Compound, Symmetry, Theory, Magnetization M [μ_B/atom]
BaIr2Si2, I4/mmm, DFT (PBEsol), 0.0